DFT results

| Formula | System | Theory | Result |
|---|---|---|---|
| first intermediate in the aqueous cleavage of the Si-Ge bond of SiH3-GeH3 (a cluster model of SiGe) by F⁻ with NH4⁺ | 3 further explicit waters, etchant at 1 mol/L, its parts already together, associative path; at this point: adduct | B3LYP-D4/C-PCM | d(Si–Ge) for the bond to the leaving group 2.541 Å; new-bond length d(Si–F) 1.837 Å; angle between the newly formed bond and the leaving-group bond 177 deg |
| the first transition state in the aqueous cleavage of the Si-Ge bond of SiH2(GeH3)-GeH3 (a cluster model of SiGe) by F⁻ | 1 further explicit water, etchant at 1 mol/L, associative path; at this point: Si-F forms | B3LYP-D4/C-PCM | d(Si–Ge) for the bond to the leaving group 2.382 Å; absolute value of the imaginary frequency 90 1/cm; d(Si–F) of the forming bond 2.399 Å; angle between the incoming and leaving groups at the reaction center 77 deg |
| the first transition state in the aqueous oxidation of the Si-Ge bond of SiH(GeH3)(OH)-GeH3 (a cluster model of SiGe) by H2O2 with HCl | 3 further explicit waters, etchant at 1 mol/L, its parts already together, multistep oxidation; at this point: Si-O forms and H transfer | B3LYP-D4/C-PCM | d(Si–Ge) for the bond to the leaving group 2.388 Å; absolute value of the imaginary frequency 293 1/cm; d(Si–O) of the forming bond 1.918 Å; angle between the incoming and leaving groups at the reaction center 95 deg |
| the second intermediate in the aqueous cleavage of the Si-Ge bond of Si(GeH3)(OH)2-GeH3 (a cluster model of SiGe) by water | 6 further explicit waters, in pure water, associative path; at this point: with the bond broken and a new group on the center | B3LYP-D4/C-PCM | d(Si–Ge) for the bond to the leaving group 4.126 Å |
| intermediate in the aqueous oxidation of the Si-Ge bond of SiH(GeH3)2-GeH3 (a cluster model of SiGe) by H2O2 with NH3 | 3 further explicit waters, etchant at 1 mol/L, its parts already together, multistep oxidation; at this point: adduct | B3LYP-D4/C-PCM | d(Si–Ge) for the bond to the leaving group 2.408 Å; new-bond length d(Si–O) 1.903 Å; angle between the newly formed bond and the leaving-group bond 86 deg |
| transition state 3 of H3O⁺-promoted hydrolytic cleavage of the Si-Ge bond in the SiGe model cluster Si(OH)3-GeH3, aqueous | 3 further explicit waters, etchant at 1 mol/L, associative path; at this point: 3 H transfers | B3LYP-D4/C-PCM | d(Si–Ge) for the bond to the leaving group 4.551 Å; absolute value of the imaginary frequency 1053 1/cm |
| second intermediate in the aqueous oxidation of the Si-Ge bond of SiH(OH)2-GeH3 (a cluster model of SiGe) by H2O2 with HF | 3 further explicit waters, etchant at 1 mol/L, its parts already together, multistep oxidation; at this point: adduct | B3LYP-D4/C-PCM | d(Si–Ge) for the bond to the leaving group 2.402 Å |
| first transition state for hydrolysis of the Si-Ge bond of the SiGe cluster model Si(GeH3)(OH)2-GeH3 in aqueous solution | 1 further explicit water, in pure water, direct path with no adduct; at this point: Si-O forms, Si-Ge breaks and H transfer | B3LYP-D4/C-PCM | d(Si–Ge) for the bond to the leaving group 3.297 Å; absolute value of the imaginary frequency 282 1/cm; d(Si–O) of the forming bond 1.732 Å; angle between the incoming and leaving groups at the reaction center 174 deg |